Pt3Ti(SO4)4 (P1) | r2SCAN | V/N: 13 Å^3/atom